| Formula | Symmetry | Theory | Remark | Result | experiment |
|---|---|---|---|---|---|
| Na3BrI2 | Cc | MACE-MPA-0 (machine-learned potential) | - | volume 42.5 Å³/atom | - |
| C4Br4S3 | No. 2 | mTASK | doubtful | hole mass (harmonic mean over directions) 4.724 m_e | - |
| SmMn2Ga2 | No. 139 | DFT (PBEsol) | not the ground state | calculated band gap 0.00 eV | - |
| strontium dioxide | No. 205 | HSE06 hybrid DFT | - | density 4.144 g/cm³; mean distance to the nearest neighbour 1.829 Å; lattice constant a 5.766 Å; mean distance from the Sr site to its 6 nearest neighbours 2.529 Å | SrO2 (I4/mmm): density = 4.78 g/cm³ |